DFT results

1. SbOF3 (Cmc21, no. 36): r2SCAN+rVV10 magnetic moment per atom 0.00 Bohr magnetons per atom
2. Na2MgCdP2 (Ibam): r2SCAN+rVV10 mean atomic volume 21.3 A^3/atom
3. calcium titanium trioxide (R-3, no. 148), spin-restricted: r2SCAN ρ_calc 3.73 g/cm³, cohesive energy per atom 6.46 eV atom⁻¹; vs observed: CaTiO3 (Pnma): density 4 g/cm³
4. Zn2PCl (I-42d, no. 122): r2SCAN+rVV10 formation enthalpy -0.67 eV atom⁻¹
5. BaMg3Hg2 (P6/mmm): PBEsol mean atomic volume 26.2 A^3/atom
6. K4Ga3AlSi4O16 (I-4, no. 82): PBEsol k²_max (thickness-shear mode) 13.9 %, maximum effective transverse piezoelectric coefficient e31,f 0.76 C/m², largest ratio of the squared effective piezoelectric coefficient e31,f to the absolute permittivity 8.9 GPa
7. Ca3Cd2 (P4/mbm, no. 127): r2SCAN mean atomic volume 31.8 A^3/atom
8. Ra2SrCa (F-43m, no. 216): anisotropic Eliashberg theory in PBEsol anisotropic Eliashberg T_c 0.1 K